DFT results

With r²SCAN+rVV10, we obtain for the Al(001)/P4mm-KNbO₃(001)/Al(001) junction in short circuit (17 cation planes thick, ending in KO, fcc Al strained to fit the film, abrupt single-domain model, planes counted from the interface that the polarization points away from) (remark: not checked against measurements; an electrode reconstructed) an out-of-plane polar cation-anion offset in cation plane 7 of 0.06 Å, an out-of-plane polar cation-anion offset in cation plane 8 of 0.10 Å, an out-of-plane polar cation-anion offset in cation plane 9 of 0.06 Å, an out-of-plane polar cation-anion offset in cation plane 10 of 0.08 Å, an out-of-plane polar cation-anion offset in cation plane 11 of 0.04 Å and an out-of-plane polar cation-anion offset in cation plane 12 of 0.03 Å.
Calculations on a single gas-phase pair of neutral Cl and Ag atoms (lowest electronic state found, relative to the separated-atom limit) with scalar-relativistic PBE0 (remark: not checked against measurements) yield an interaction energy (0.25 Å apart) of 8482.9 eV, an interaction energy (0.3 Å apart) of 5650.8 eV, an interaction energy (0.35 Å apart) of 3898.4 eV, an interaction energy (0.4 Å apart) of 2719.9 eV, an interaction energy (0.45 Å apart) of 1954.9 eV and an interaction energy (0.5 Å apart) of 1443.5 eV.
Calculations on a Mn-for-La substitution (Mn_{La}) in A-lanthanum oxide (μ_tot(q = 0) = 4 μB, μ_tot(q = -1) = 5 μB) with r2SCAN meta-GGA yield a mass-weighted displacement ΔQ between the charge states (0/-1) of 8.73 amu^½ Å and a largest displacement of an atom between the charge states (0/-1) of 0.81 Å.
Calculations on the gas-phase dissociative electron attachment e⁻ + NiH(dmap) → NiH + dmap⁻ (dmap: 1-dimethylamino-2-propoxo) with r²SCAN-D4//ωB97X-D3(BJ) (remark: not checked against measurements) yield a thermochemical threshold energy at 0 K of 2.19 eV.